C₅BCl₂MnO₅ [No. 43], at 3 GPa by HSE06+D3 → computed band gap 4.98 eV
rock-salt CdSe, uniaxial strain ε = +0.75% along [001] by HSE06 (remark: doubtful) → computed band gap 0.34 eV [expt.: unstrained CdSe (P63mc): band gap 1.7 eV (bulk)]
SnS2 [R-3m], at 2 GPa by B3PW91 → computed band gap 2.41 eV [expt.: SnS2 (hexagonal, P-3m1) at ambient pressure: band gap 2.22 eV (300 K)]
MgCu₂TiTe₄ [No. 82] by HSE06 → computed band gap 1.43 eV
Zr3Co2Ga3 [P-62m], +6.75% shear strain between [1-100] and [0001] by optPBE-vdW → computed band gap 0.00 eV
RbCaCl3 [P4/mbm] by PBE0 → computed band gap 7.20 eV
Ba₄AgAu₂Bi [No. 160], R3m-ordered, unlike-pair fraction 50% by HSE12s → computed band gap 0.00 eV
SrCaB₄C₄ [No. 125] by HSE06 → computed band gap 0.94 eV
PdTaNbTe₆ [No. 8] by PBEsol+DMFT → computed band gap 0.00 eV
C6H2B2Cl2Se4 [P-1], -2% biaxial strain in the (001) plane by HSE06+D3(BJ) → computed band gap 3.81 eV
high-temperature BaSiO₃, at 1.5 GPa by HSE06 → computed band gap 6.43 eV
SnGe3S2TeSe [Cm], at 1.5 GPa by HSE06 → computed band gap 0.16 eV
In₃Ga₄Sb₆As [No. 8] by HSE06 → computed band gap 0.24 eV
KN₃ [No. 166] by evGW0@r2SCAN → computed band gap 7.42 eV
Ir₃Co₄Ni [No. 99] by optPBE-vdW → computed band gap 0.00 eV
C4H7I2NS2 [Cc], +0.8% uniaxial strain along [010] by HSE06 → computed band gap 3.18 eV
Ti2PdAuGa4 [Amm2] by WC → computed band gap 0.00 eV
ZnPbHg6Se8 [Pm] by M05 → computed band gap 1.41 eV
La₄Cu₄O₄SSe₃ [No. 99] by evGW0@PBEsol → computed band gap 2.71 eV
Ge₂Te₅ [No. 12], strained +3.6% in shear between [100] and [010] by LDA → computed band gap 0.26 eV
TiNbSb [P4/nmm] by MS0 → computed band gap 0.00 eV
PdGeTe₃ [No. 12] by MVS → computed band gap 0.71 eV
Ag3TlZrS4 [P-43m], +1% biaxial strain in the (001) plane, other dimensions held by DD-PBE0 → computed band gap 3.07 eV
ZnInGaSe₃Te [No. 1], P1-ordered, unlike-pair fraction 100% by vdW-DF-cx → computed band gap 1.14 eV
P4SeO7 [P-1] by TASK → computed band gap 4.40 eV
TiMnRuAl [No. 216], parallel (FM) spin order by BLYP → computed band gap 0.00 eV
Hf₆CuGa₂ [No. 189], at 8 GPa by vdW-DF2 → computed band gap 0.00 eV
SrMgO4 [C2], +1.5% biaxial strain in the (100) plane by HSE06 → computed band gap 4.82 eV
BaGaCuS₃ [No. 63] by BLYP → computed band gap 0.00 eV
In2Al2STe3 [P3m1] by r2SCAN+D3(BJ) → computed band gap 0.84 eV
VMo2Mn6Si3 [C2/m] by rMS-RPBEl → computed band gap 0.00 eV
YInN₂ [No. 12] by PBEsol → computed band gap 1.28 eV